DFT results

Calculations on Ti₅Co (space group P4/mmm) with r2SCAN+rVV10 yield a V/N of 15.8 Å3/atom.